With DFT (r2SCAN), we obtain for ZnMnGe (P4/nmm) (remark: the magnetic order is undecided) a magnetization M of 1.09 Bohr magnetons per atom. Calculations on V6CuO15 (P1) with r2SCAN+U yield a shear modulus of 45 GPa and an elastic modulus of 115 GPa.